DFT results

At the r²SCAN+rVV10 with HSE06 band edges level, MgO (100) on B$_6$P (10$\bar{1}$1) shows a VBM of the film relative to the substrate of 0.602 eV and a CBM of the film relative to the substrate of 4.09 eV.

According to r²SCAN+rVV10 with HSE06 band edges, OsP$_2$ (001) on LaYO$_3$ (110) has a VBM of the film relative to the substrate of 2.28 eV and a CBM of the film relative to the substrate of -2.70 eV.

At the r²SCAN+rVV10 with HSE06 band edges level, P63/mmc SrAgP(10-12) on Pnma LaYO3(100) shows a VBM of the film relative to the substrate of 3.27 eV and a CBM of the film relative to the substrate of -2.14 eV.

According to r²SCAN+rVV10 with HSE06 band edges, rhombohedral Ga$_2$O$_3$ (0001) on MgO$_2$H$_2$ (0001) has a VBM of the film relative to the substrate of 1.29 eV and a CBM of the film relative to the substrate of -0.617 eV.